Calculated properties

According to PET-OMAD-S (machine-learned potential), cubic perovskite BaNbO3 has a bulk modulus of 178 GPa.